DFT results

With rSCAN, we obtain for the (110) surface plane of rock-salt lithium chloride (12.6 Å film) an electron affinity χ of 1.2 eV.
With DFT (PBEsol), we obtain for the (112̄0) surface plane of YSeH in P6̄m2 (7.6 Å film) an electron affinity χ of 3.3 eV.
Calculations on the (010) surface of HfZrO4 in Pc (10.5 Å film) with DFT (PBEsol) yield an electron affinity χ of 3.3 eV.
With DFT (r2SCAN), we obtain for a two-dimensional (2D) nanosheet of bulk Janus 3R-MoSSe (2 layers) (remark: doubtful) an electron affinity χ of 3.7 eV.
With HSE06@PBE, we obtain for the (010) surface plane of Zn₃SSeTe in Cm (8.2 Å film) an electron affinity χ of 3.4 eV.
Calculations on the (010) surface plane of GaIn₃As₂Sb₂ in Cm (8.8 Å film) with optB88-vdW yield an electron affinity χ of 4.0 eV.
With DFT (PBE), we obtain for the (110) surface of tetragonal SiS2 in I-42d (8.0 Å film) an electron affinity χ of 4.4 eV.
With DFT (PBEsol), we obtain for the (100) surface of BaCdPF in P4/nmm (4.3 Å film) an electron affinity χ of 2.8 eV.